Computed values

crystal  space group  method  result
Bi2F8KRb  P2/m  DFT-PBEsol  Hill shear modulus 22.38 GPa; E_Hill 57.95 GPa
CaO6SrZr2  Cmmm  rigid-ion Morse (force field)  Hill shear modulus 98.66 GPa; E_Hill 247.9 GPa; ΔE relative to Amm2 -39.32 meV per atom
Li4OS3Sn  Cmc2_1  SevenNet-l3i5 (machine-learned potential)  Hill shear modulus 17.99 GPa; E_Hill 46.68 GPa; ν_H 0.297; longitudinal sound velocity v_l (polycrystalline) 4.813 km s⁻¹; v_t (polycrystal) 2.586 km s⁻¹; Debye temperature derived from elastic moduli 329.6 K
ScBP2  C2/m  PET-MAD-S 1.6 (machine-learned potential)  Hill shear modulus 67.50 GPa; E_Hill 166.6 GPa; ν_H 0.234; longitudinal sound velocity v_l (polycrystalline) 7.664 km s⁻¹; v_t (polycrystal) 4.518 km s⁻¹; Debye temperature derived from elastic moduli 607.4 K